{"compound": "Ba3Li2ZnCd3Ga6", "space_group": "#5", "method": "HSE06 hybrid DFT", "remark": "doubtful: it includes the strain energy of another functional's geometry", "formation energy referenced to the Imm2 phases of BaZnCdGa2 and BaLiCdGa2 [meV/atom]": -0.752}